r²SCAN run on Pd3Ag4(017) surface (space group Immm) finished: work function Φ = 4.73 eV
r²SCAN run on Zr5Si4(201) surface (space group P4_12_12) finished: work function Φ = 4.00 eV
r²SCAN run on TiPtGa(11-23) surface (space group P6_3/mmc) finished: work function Φ = 4.17 eV
r2SCAN+rVV10 run on WNi3(021) surface (space group Pmmn), NSP calculation finished: work function Φ = 5.07 eV
r²SCAN run on Co2MnGe (space group P4/mmm), (111) surface finished: work function Φ = 4.42 eV
r²SCAN run on Mo13O33(101) surface (space group C2) finished: work function Φ = 4.62 eV
r²SCAN run on SrY2Se3(10-13) surface (space group P-3m1) finished: work function Φ = 2.50 eV
r²SCAN run on Hf5Pb3B (space group P63/mcm), (10-10) surface finished: work function Φ = 4.26 eV
r²SCAN run on Hf2ZrGe2(221) surface (space group P4/mbm) finished: work function Φ = 4.00 eV
r²SCAN run on NiAl2(116) surface (space group I4/mmm), NSP calculation finished: work function Φ = 4.57 eV
r2SCAN+rVV10 run on Hf3ZnO (space group Cmcm), (150) surface finished: work function Φ = 3.82 eV
r²SCAN run on WAl5(10-10) surface (space group P6_322) finished: work function Φ = 4.26 eV
GGA-PBEsol run on UMoC2(110) surface (space group Pnma) finished: work function Φ = 3.55 eV
r²SCAN run on Zr2Ta2C3(001) surface (space group C2/m) finished: work function Φ = 3.90 eV
r²SCAN run on Mg2Rh3Ga(010) surface (space group Cmmm) finished: work function Φ = 4.26 eV
r²SCAN run on PdZnIn(112) surface (space group Pnma) finished: work function Φ = 4.20 eV
r2SCAN+rVV10 run on NiAlGe(100) surface (space group F-43m), NSP calculation finished: work function Φ = 4.32 eV
r²SCAN run on La2Al7(20-3) surface (space group C2/m) finished: work function Φ = 3.56 eV
r²SCAN run on Y4TiN4 (space group R-3m), (0001) surface finished: work function Φ = 4.28 eV
r2SCAN+rVV10 run on TaMo(110) surface (space group Cmmm) finished: work function Φ = 4.35 eV
r²SCAN run on ZrSb2(051) surface (space group Pnnm) finished: work function Φ = 4.39 eV
r²SCAN run on Ta2V3C4(31-2) surface (space group C2/m) finished: work function Φ = 3.96 eV
r²SCAN run on Ac4Pt3Te(10-16) surface (space group P6_3/mmc) finished: work function Φ = 3.13 eV
r²SCAN run on GdNi2 (space group Fd-3m), (100) surface finished: work function Φ = 3.18 eV
r2SCAN+rVV10 run on TiTe5 (space group P2/m), (100) surface finished: work function Φ = 5.06 eV
r2SCAN+rVV10 run on Sc5Ge2(20-1) surface (space group C2/c) finished: work function Φ = 3.67 eV
r2SCAN+rVV10 run on HfAu3(001) surface (space group Pmmn) finished: work function Φ = 4.69 eV
r²SCAN run on LaHo2Si4 (space group Immm), (100) surface finished: work function Φ = 3.46 eV
r²SCAN run on ZrPd5Si (space group P4/mmm), (113) surface finished: work function Φ = 4.79 eV
r²SCAN run on WIr2(110) surface (space group Immm) finished: work function Φ = 5.20 eV
r²SCAN run on CaPtGe (space group Pnma), (201) surface finished: work function Φ = 3.31 eV
r²SCAN run on MgNbN2(10-13) surface (space group P6_3/mmc) finished: work function Φ = 3.58 eV